First-principles data

Al₂Au (Fm3̄m), Cl at a vacancy trap on the Al sublattice, Cl adjacent to 4 Au and 6 Al by r²SCAN => shortest Cl-Au distance 2.75 Å, shortest Cl-Al distance 3.11 Å, distance of Cl from the nearest ideal Al site (a vacated one) 0.00 Å